HF2⁻-induced splitting of Sn(OH)F2-OSn(OH)3 (SnO2 model cluster) at its Sn–O bond under aqueous conditions, microsolvated by 3 extra waters, 1 mol/L etchant, metal binds the entering ligand first by r2SCAN-D4/SMD//B3LYP-D4 (remark: this method missed its lab check; includes the metal's uptake of water; the metal may hold too few waters; forms with a further bridge, which can be much lower, were left out) -> ΔG(separated reactants → product complex) at 25 °C -194.8 kJ mol⁻¹
NH3-assisted aqueous hydrolysis of the Si-Si bond of Si(OH)2-Si on a cage edge, in a ten-atom silicon cluster model capped with H mimicking a (100) face, with 3 extra explicit water molecules and 1 M etchant, via an associative route by ωB97M-V/SMD//B3LYP-D4 (remark: this method missed its lab check) -> ΔG(separated reactants → product complex) at 25 °C -73.0 kJ mol⁻¹
Si–O bond breaking in SiF3-OHf(OH)3 (a cluster representing hafnium silicate) via H3O⁺-assisted hydrolysis in water, with 3 extra explicit water molecules and 1 M etchant, via an associative route by ωB97M-V/C-PCM//B3LYP-D4 (remark: this method missed its lab check; includes the metal's uptake of water; the metal may hold too few waters; forms with a further bridge, which can be much lower, were left out) -> ΔG(separated reactants → product complex) at 25 °C -39.8 kJ mol⁻¹
aqueous oxidation of the Si-P bond of Si(OH)3-PH2 (a cluster model of phosphorus-doped silicon) by HO2⁻, stepwise oxidative pathway, 1 M etchant, 3 added explicit waters by PBE0-D3(BJ)/SMD//B3LYP-D4 (remark: this method missed its lab check) -> ΔG(separated reactants → product complex) at 25 °C -414.2 kJ mol⁻¹
F⁻/NH4⁺-driven aqueous cleavage of the Si-N bond in the SiO_xN_y model cluster Si(OSiH3)3-NHSiH3, 3 extra explicit H2O, [preassociated etchant] = 1 M, associative mechanism by ωB97M-V/SMD//B3LYP-D4 (remark: this method missed its lab check) -> ΔG(separated reactants → product complex) at 25 °C -0.8 kJ mol⁻¹
the aqueous cleavage of the Si-N bond of Si(NHSiH3)2(NH2)-NH2 (a cluster model of silicon nitride) by HO2⁻ (keeping its O-O bond), 3 further explicit waters, etchant at 1 mol/L, associative path by PBE0-D3(BJ)/SMD//B3LYP-D4 (remark: this method missed its lab check) -> ΔG(separated reactants → product complex) at 25 °C -37.6 kJ mol⁻¹
aqueous cleavage of the Si-P bond of SiH2(OH)-PH2 (a cluster model of phosphorus-doped silicon) by water (helped by NH3), with 3 extra explicit water molecules and 1 M etchant, via an associative route by r2SCAN-D4/SMD//B3LYP-D4 (remark: this method missed its lab check) -> ΔG(separated reactants → product complex) at 25 °C -61.3 kJ mol⁻¹